Computed values

We ran HSEsol on BaCo3Cu2 (space group P6/mmm, #191) and found that its theoretical band gap is 0.00 eV.
When Nb2V2B3 (space group C2/m, #12) is calculated with HSE06, the theoretical band gap is 0.00 eV.